DFT results

formula  symmetry  case  functional  strain component in the direction normal to (0001) [%]
Sn$_{3}$Hf$_{2}$Te$_{10}$  #164  -2% biaxial strain in the (0001) plane  r²SCAN+D3(BJ)  1.296
Sn5SiGe6  P3m1  -2% biaxial strain in the (0001) plane  r²SCAN  0.899
BiRu$_{2}$O$_{6}$  #162  +2% biaxial strain in the (0001) plane  r²SCAN  -3.123
SiP2O6F2  P-3  +1.5% biaxial strain in the (0001) plane  HSE06+D3  -1.852